DFT results

Li$_{3}$GeBO$_{5}$ (Pna2$_{1}$)
functional: B3LYP
formation energy: -2.29 eV per atom

AuMo$_{2}$Ti (P4$_{2}$/mmc)
functional: DFT-r2SCAN
formation energy: -0.02 eV per atom

TaW2Pt (P4/nmm)
functional: DFT-r2SCAN
formation energy: -0.33 eV per atom

potassium disulfide (P$\bar{6}$2m)
functional: r2SCAN+rVV10
formation energy: -1.12 eV per atom
measured: formation enthalpy -432.2 kJ/mol (298 K)

NiCu6Ge (P4/mmm)
functional: DFT-HSE06
formation energy: 0.03 eV per atom

BaHf3V8O24 (P-1)
functional: DFT-HSE06
formation energy: -2.85 eV per atom

Au$_{4}$YCs (P6/mmm)
functional: DFT-r2SCAN
formation energy: -0.59 eV per atom

MgK$_{2}$P$_{2}$S$_{6}$ (P2$_{1}$/c)
functional: r2SCAN+rVV10
formation energy: -1.04 eV per atom

GdCu18In8Ga9O36 (P-3m1)
functional: DFT-r2SCAN
formation energy: -1.41 eV per atom

CuRbO (I4/mmm)
functional: DFT-r2SCAN
formation energy: -1.06 eV per atom

Lu$_{2}$Ca$_{2}$LiNaSi$_{2}$O$_{8}$F$_{4}$ (P2$_{1}$)
functional: DFT-r2SCAN
formation energy: -3.47 eV per atom

thortveitite-type cadmium pyrovanadate
functional: DFT-r2SCAN
formation energy: -2.18 eV per atom

Cd$_{2}$Ba$_{2}$As$_{2}$S (R$\bar{3}$m)
functional: r2SCAN+rVV10
formation energy: -1.27 eV per atom

Ag$_{32}$SbO$_{16}$N$_{15}$S$_{8}$ (P1)
functional: DFT-r2SCAN
formation energy: -0.03 eV per atom

GeSeS (P4$_{2}$/nmc)
functional: r2SCAN+D4
formation energy: -0.33 eV per atom

β-copper(I) iodide (P$\bar{3}$m1)
functional: r2SCAN+D4
formation energy: -0.17 eV per atom
measured: CuI (marshite, F-43m): formation enthalpy -67.8 kJ/mol (298 K)

In$_{2}$YBa$_{3}$O$_{4}$ (P$\bar{4}$2m)
functional: DFT-r2SCAN
formation energy: -2.43 eV per atom

Al$_{2}$AsO$_{8}$P (P3$_{2}$21)
functional: DFT-r2SCAN
formation energy: -2.52 eV per atom

beta-vanadyl phosphate
functional: DFT-r2SCAN
formation energy: -2.43 eV per atom
measured: VO(PO4) (phase not stated): formation enthalpy -1658.5 kJ/mol (298 K)

WRh$_{2}$O$_{6}$ (P$\bar{3}$1m)
functional: DFT-PBEsol
formation energy: -1.35 eV per atom

Sn$_{2}$Ti$_{3}$C$_{2}$ (P$\bar{3}$m1)
functional: DFT-r2SCAN
formation energy: -0.70 eV per atom

InSb$_{3}$S$_{6}$ (Cmc2$_{1}$)
functional: r2SCAN+rVV10
formation energy: -0.33 eV per atom

ReCu$_{2}$Cl$_{6}$ (P$\bar{3}$)
functional: DFT-r2SCAN
formation energy: -0.75 eV per atom

Nb$_{15}$MnLaBa$_{7}$O$_{48}$ (P1)
functional: DFT-r2SCAN
formation energy: -3.08 eV per atom

CoLa$_{3}$ (Pnma)
functional: DFT-r2SCAN
formation energy: -0.02 eV per atom

V$_{24}$Si$_{24}$SbAs$_{22}$Te (P4mm)
functional: DFT-r2SCAN
formation energy: -0.44 eV per atom

RuTaO4 (I41md)
functional: DFT-r2SCAN
formation energy: -2.22 eV per atom

Y$_{4}$Sb$_{3}$O (C2/m)
functional: DFT-r2SCAN
formation energy: -1.56 eV per atom

Au$_{2}$Rh$_{3}$Zr (P$\bar{3}$m1)
functional: DFT-r2SCAN
formation energy: -0.47 eV per atom

Y$_{4}$KGe$_{5}$ (Pmma)
functional: DFT-r2SCAN
formation energy: -0.80 eV per atom

aluminum phosphide (P4$_{2}$/mnm)
functional: r2SCAN+rVV10
formation energy: -0.65 eV per atom
measured: AlP (F-43m): formation enthalpy -166.5 kJ/mol (single crystal, 298 K)

TiScCu$_{2}$SrNaS$_{6}$ (P2$_{1}$)
functional: DFT-r2SCAN
formation energy: -1.54 eV per atom